DFT results

At the r²SCAN level, the Ta_Hf–C_O complex in monoclinic HfO2 (charge +2, at a 3-fold site of O, C1 symmetry, local vibrational mode: the only one, mainly a stretch of O-C) shows a share of the mode's kinetic energy (on the defect's C) of 0.68 and a share of the mode's kinetic energy (on an O 1.45 Å from the defect's C) of 0.25.
At the r²SCAN level, the Pt_Si–N_Si complex in diamond cubic Si in Fd-3m (charge +1, C3v symmetry, local vibrational mode: the only one, 2-fold degenerate) shows a share of the mode's kinetic energy (on the defect's N) of 0.74, a share of the mode's kinetic energy (on a Si 1.90 Å from the defect's N, the highest in share of 3 such) of 0.07, a share of the mode's kinetic energy (on a Si 1.90 Å from the defect's N, the 2nd highest in share of 3 such) of 0.07 and a share of the mode's kinetic energy (on a Si 1.90 Å from the defect's N, the 3rd highest in share of 3 such) of 0.07.
At the r²SCAN level, the H_i–As_Si complex in 4H-SiC in P63mc (4H polytype, charge 0, Cs symmetry, local vibrational mode: the 2nd highest of 3) shows a share of the mode's kinetic energy (on the defect's H) of 0.94, a share of the mode's kinetic energy (on a C 2.22 Å from the defect's H) of 0.03 and an angle of the motion from the c axis (for the defect's H) of 38 degrees.
According to r²SCAN, the P_Si–B_Si complex in alpha-quartz SiO2 in P3221 (charge 0, C1 symmetry, local vibrational mode: the 4th highest of 6, mainly a stretch of O-P, in a phonon gap) has a share of the mode's kinetic energy (on an O 1.58 Å from the defect's P) of 0.47, a share of the mode's kinetic energy (on an O 1.57 Å from the defect's P) of 0.15 and a share of the mode's kinetic energy (on the defect's P) of 0.13.
At the r²SCAN level, a Li_Ga center in wurtzite GaN in P63mc (charge 0, Cs but nearly C3v symmetry, local vibrational mode: the 2nd highest of 5, mainly a stretch of N-Li, in a phonon gap) shows a share of the mode's kinetic energy (on an N 2.10 Å from the defect's Li) of 0.53, a share of the mode's kinetic energy (on the defect's Li) of 0.20, a share of the mode's kinetic energy (on an N 2.16 Å from the defect's Li) of 0.06 and a share of the mode's kinetic energy (on an N 1.95 Å from the defect's Li) of 0.02.
According to r²SCAN, the C_Si–C_N complex in beta-Si3N4 (charge +1, C1 symmetry, local vibrational mode: the 2nd highest of 4, in a phonon gap) (remark: the structure may be metastable in r2SCAN) has a share of the mode's kinetic energy (on a nearby N) of 0.03.